Calculated properties

Crystal	Case	Functional	Remark	Segregation energy from a substitutional site in bulk Ir (negative if bound) [eV]
Mn at the Σ9 (221)[1-10] symmetric tilt grain boundary in fcc Ir	substituting for Ir 2.4 Å from the boundary plane, one solute atom per 0.89 nm²	DFT (r2SCAN)	this method missed its lab check	0.05